Task: estimate the PBE0-D3(BJ)/SMD//B3LYP-D4 result for the reaction of H3PO4 with Ge(OH)F2–OSiH3 (model compound for oxidized SiGe) that cleaves the Ge–O linkage in aqueous solution (3 added explicit waters, c(etchant) = 1 mol/L, along the associative path) (remark: this method missed its lab check; the change with temperature is unreliable).
Answer: log10(k_Eyring/s⁻¹) per bond at 80 °C with 1 mol/L etchant 7.9 and log10(k_Eyring/s⁻¹) per bond at 160 °C with 1 mol/L etchant 7.2